First-principles data

- CdIn2GeO6 (space group R3, rhombohedral): GGA-PBEsol average volume per atom 12 Å³ per atom
- Sr2Li2CoO2S2 (space group I4/mmm), +0.75% uniaxial strain along [001]: GGA-PBEsol average volume per atom 15 Å³ per atom
- SrMgGaGe2 (space group I-4m2, tetragonal): PET-MAD-S 1.6 (machine-learned potential) average volume per atom 22 Å³ per atom
- Sc3Pb (space group Pm-3m): HISS D(E) averaged from about 0.2 eV below to about 0.2 eV above EF 1.750 states/eV per atom, average Fermi velocity 2.507 10⁵ m/s
- Na2BaSrSb2 (space group P-4m2, tetragonal), at the lattice parameters of Na2BaSrAs2: HSE06 hybrid DFT mean NN distance 3.166 Å, avg. NN distance at the Sb site (8 neighbors) 3.181 Å
- In3Ga5P8 (space group P3m1): DFT-LDA electron band mass 0.15 mₑ
- Na2Li2TiO4 (space group C2/m): MACE-MPA-0 (machine-learned potential) (remark: without LO-TO splitting) highest Γ-point phonon frequency 594 cm^-1
- Au3InSnBi (space group R3, rhombohedral): HSE06 hybrid DFT lowest q = 0 optical phonon frequency ν_opt (minus sign if imaginary) 29.92 cm^-1
- Na2TlPSe4 (space group I-42m, tetragonal), at 2 gigapascals: r2SCAN meta-GGA (remark: without LO-TO splitting) highest Γ-point phonon frequency 426 cm^-1
- MgNb2B6 (space group P6/mmm, hexagonal): PET-OMAD-S (machine-learned potential) bulk modulus B 221 GPa
- Au4Pd3 (space group I4/mmm): EAM (force field) single-crystal elastic constant C44 54.50 GPa, Poisson's ratio (Voigt–Reuss–Hill average) 0.405, polycrystalline longitudinal sound velocity 3.699 km/s, aggregate shear-wave velocity VS 1.475 km/s, Debye temperature ΘD from the average sound velocity 197.4 K
- TiRhCu (space group I4mm, tetragonal): MACE-MPA-0 (machine-learned potential) (remark: doubtful: the cell is unstable against strain in DFT) single-crystal elastic constant C44 81.29 GPa, Poisson's ratio (Voigt–Reuss–Hill average) 0.335
- VNi2Ga3 (space group P4/mmm, tetragonal): SG4 average volume per atom 12 Å³ per atom
- LiAgPtSn (space group F-43m, cubic), at the lattice parameters of LiMgPtSn: DFT-LDA D(E) averaged from about 0.2 eV below to about 0.2 eV above EF 0.307 states/eV per atom, average Fermi velocity 10.50 10⁵ m/s
- LiCaCl3 (space group R3c, rhombohedral): rev-vdW-DF2 formation energy -2.4 eV/atom
- Ba6NaCd2In3 (space group Immm, orthorhombic), biaxially strained by +2% in the (010) plane, cell otherwise fixed: HSE06 hybrid DFT calculated E_gap 0.0 eV
- NaPbSb (space group P6_3mc, hexagonal): r2SCAN meta-GGA formation energy -0.3 eV/atom
- LiICl2 (space group R-3m, rhombohedral): PET-OMat-S (machine-learned potential) average volume per atom 41 Å³ per atom
- B3As2N (space group Cmc21): r2SCAN meta-GGA orientation-averaged phonon thermal conductivity at room temperature 90.81 W/mK, average lattice thermal conductivity of the isotopically pure crystal at room temperature 91.62 W/mK
- InGa4As2Sb3 (space group R3m, rhombohedral), uniaxial strain ε = +0.75% along [0001]: r2SCAN meta-GGA lowest q = 0 optical phonon frequency ν_opt (minus sign if imaginary) 34.47 cm^-1
- WReS3Te (space group P3m1, trigonal), applied [0001]–[1-100] shear of +3.38%: HISS D(E) averaged from about 0.2 eV below to about 0.2 eV above EF 0.344 states/eV per atom
- Ge2N2O (space group Cmc21): r2SCAN meta-GGA Debye temperature ΘD from the average sound velocity 518.5 K
- VTaP2 (space group P-3m1, trigonal), at the lattice parameters of VWP2: HSEsol (remark: doubtful) average Fermi velocity 3.594 10⁵ m/s
- ordered Sn0.3Ge0.7 (space group R3m, rhombohedral): PET-OMAD-S (machine-learned potential) Hill shear modulus 22.27 GPa, polycrystalline Young's modulus (Hill) 58.43 GPa, single-crystal elastic constant C11 83.00 GPa, single-crystal elastic constant C12 32.43 GPa, single-crystal elastic constant C13 34.33 GPa, single-crystal elastic constant C33 99.56 GPa